Calculated properties

We ran r2SCAN on a (111)-oriented B20 PtAl surface [P213, cubic] (Pt termination above Al) and found that its workfunction is 4.5 eV.